DFT results

## CdZn5Te6 in C222
GLLB-SC results
hole conductivity effective mass (directional harmonic mean): 0.275 m₀

## rhombohedral bismuth ferrite, biaxial ε∥ = -0.75%, (0001) plane
PBEsol results
remark: doubtful
hole conductivity effective mass (directional harmonic mean): 2.753 m₀

## Sc2InN3 in Immm
LAK results
remark: doubtful
hole conductivity effective mass (directional harmonic mean): 0.611 m₀

## ordered ZrGe0.5Si0.5O4 in Imm2
revTPSS results
hole conductivity effective mass (directional harmonic mean): 1.728 m₀

## double perovskite strontium nickel molybdate in I4/m
r2SCAN results
remark: doubtful
hole conductivity effective mass (directional harmonic mean): 0.711 m₀

## Ge2COS in Cc, (001) in-plane biaxial strain of +1.5%, no out-of-plane cell relaxation
MS2 results
hole conductivity effective mass (directional harmonic mean): 1.538 m₀

## ordered Na0.5Li0.5Se in P6_3/mmc, at the lattice parameters of NaLiS2
r2SCAN results
hole conductivity effective mass (directional harmonic mean): 0.597 m₀

## ordered Sc0.125In0.5Al0.375N in Pm, at the lattice parameters of ScGa4Al3N8
PBEsol results
hole conductivity effective mass (directional harmonic mean): 0.739 m₀

## SrCdS2O8 in Amm2, at the lattice parameters of CaCdS2O8
PBEsol results
remark: doubtful
hole conductivity effective mass (directional harmonic mean): 3.175 m₀

## HfPtS4 in P2/m
LDA results
hole conductivity effective mass (directional harmonic mean): 0.551 m₀

## ScBa2TaO6 in Amm2
r2SCAN results
remark: doubtful
hole conductivity effective mass (directional harmonic mean): 1.681 m₀

## Pb3HfZrTiO9 in P3m1, -1% biaxial strain in the (0001) plane
PBEsol results
hole conductivity effective mass (directional harmonic mean): 0.672 m₀
elastic strain energy: 2.717 meV/atom
average in-plane stress (σxx + σyy)/2 (tensile > 0): -2.953 GPa

## LiAg3O2 in Ibam, under +2.25% shear between [010] and [001]
PBEsol results
hole conductivity effective mass (directional harmonic mean): 0.486 m₀
elastic strain energy: 0.545 meV/atom
shear component of the stress tensor: 0.575 GPa

## ordered Ge0.5Si0.5O2 in P2_1, [100] axis strained uniaxially by +3%
PBE+D3(BJ) results
hole conductivity effective mass (directional harmonic mean): 2.507 m₀
elastic strain energy: 2.142 meV/atom
uniaxial stress (+ tensile, − compressive): 1.743 GPa

## BaSrZrTiO6 in Pmmm
rVV10+U results
hole conductivity effective mass (directional harmonic mean): 1.373 m₀

## SnO in Cmc21, at 2 GPa
LDA results
remark: doubtful
hole conductivity effective mass (directional harmonic mean): 0.793 m₀

## molybdenum disulfide, two-dimensional structure, biaxial strain ε∥ = +4.5%
LDA results
hole conductivity effective mass (directional harmonic mean): 1.717 m₀
elastic strain energy: 57.02 meV/atom
avg. in-plane σ2D (tension > 0): 6.847 N/m

## Sc2YAl2N5 in C2/m
rev-vdW-DF2 results
hole conductivity effective mass (directional harmonic mean): 0.416 m₀

## Ge2HfSiO6 in I4mm, at a pressure of 6 GPa
PBEsol results
hole conductivity effective mass (directional harmonic mean): 0.604 m₀

## ordered PbZr0.5Ti0.5O3 in Fm-3m
WC results
hole conductivity effective mass (directional harmonic mean): 0.442 m₀

## YLuAl2O6 in P2_1/c
r2SCAN results
hole conductivity effective mass (directional harmonic mean): 1.254 m₀

## NaNbSe2 in P6_3/mmc
PBE results
hole conductivity effective mass (directional harmonic mean): 0.774 m₀

## InGaO3 in Cm, [010] axis strained uniaxially by +1%
r2SCAN results
hole conductivity effective mass (directional harmonic mean): 1.780 m₀

## AlB3N3P in Cm, biaxial ε∥ = +2%, (001) plane
PBEsol results
remark: doubtful
hole conductivity effective mass (directional harmonic mean): 0.412 m₀

## ordered Mg0.25Zn0.75S0.25Se0.75 in Pm, biaxial ε∥ = -1%, (001) plane
r2SCAN results
hole conductivity effective mass (directional harmonic mean): 0.376 m₀
elastic strain energy: 1.089 meV/atom
average in-plane stress (σxx + σyy)/2 (tensile > 0): -0.749 GPa

## InAgBr2 in R3m
PBEsol results
remark: doubtful
hole conductivity effective mass (directional harmonic mean): 0.972 m₀

## germanium carbide in P3m1, biaxial ε∥ = -1.5%, (0001) plane
PBEsol+D3(BJ) results
hole conductivity effective mass (directional harmonic mean): 0.458 m₀
elastic strain energy: 8.768 meV/atom
average in-plane stress (σxx + σyy)/2 (tensile > 0): -8.027 GPa

## BaCdC2O6 in R-3m
PBEsol results
hole conductivity effective mass (directional harmonic mean): 1.912 m₀
Hill shear modulus: 22.19 GPa
aggregate Young's modulus Y (VRH): 60.48 GPa
C11: 139.8 GPa
C12: 61.93 GPa

## Na2CuCl3 in P-3m1
PBEsol results
remark: doubtful
hole conductivity effective mass (directional harmonic mean): 2.785 m₀

## TiSiC2 in R3m
PBEsol results
hole conductivity effective mass (directional harmonic mean): 1.384 m₀

## ordered Zr0.5Hf0.5O2 in P2_1
PBE results
remark: doubtful
hole conductivity effective mass (directional harmonic mean): 2.469 m₀

## ordered Cd0.25Zn0.75S in P-43m
LDA results
hole conductivity effective mass (directional harmonic mean): 0.337 m₀